PBE+D3(BJ) gives a sheet of InTe a formation energy of -0.19 eV/atom.